Compound & Symmetry & Theory & NN Pd–Cl separation [angstrom] & NN Na–Cl separation [angstrom] \\
\hline
cubic Na₆PdCl₈ & Fm3̄m, No. 225 & DFT-r2SCAN & 2.56 & 2.79 \\